alpha-quartz GeO2 (space group #152) was studied in r2SCAN meta-GGA, where its F_vib including zero-point energy at 50 K equals 79 meV per atom, its F_vib including zero-point energy at 100 K equals 78 meV per atom, its F_vib including zero-point energy at 200 K equals 68 meV per atom, its F_vib including zero-point energy at 298 K equals 52 meV per atom, its F_vib including zero-point energy at 600 K equals -30 meV per atom and its F_vib including zero-point energy at 1000 K equals -193 meV per atom.
Within HSE06 with spin–orbit coupling, p-type transport in ordered In0.5Al0.5Se (space group #140) is found to have a peak thermoelectric power factor per relaxation time at room temperature of 10 ×10¹⁰ W/(m K² s), a peak thermoelectric power factor per relaxation time at 600 K of 29 ×10¹⁰ W/(m K² s) and a peak thermoelectric power factor per relaxation time at 900 K of 43 ×10¹⁰ W/(m K² s).
Sr3HoRhO6 (space group #167) was studied in r2SCAN meta-GGA (remark: without LO-TO splitting), where its top zone-centre optical mode equals 585 cm-1.
Within r2SCAN+U, murdochite-type Mg6MnO8 is found to have a Mg phonon band center of 344 cm-1, a Mn phonon band center of 366 cm-1 and an O phonon band center of 468 cm-1.